DFT (r2SCAN) gives orthorhombic NbMoNi6 (No. 25) an unscreened plasma frequency of 3.20 eV, a Fermi velocity vF (rms) of 2.63 ×10⁵ m/s, a product of resistivity and mean free path of 14.2 ×10⁻¹⁶ Ω m², a minimum plasma energy ħω_p of 2.16 eV, a highest plasma frequency ωp in any direction of 4.36 eV and a figure of merit ρλ along the optimal transport axis of 7.75 ×10⁻¹⁶ Ω m².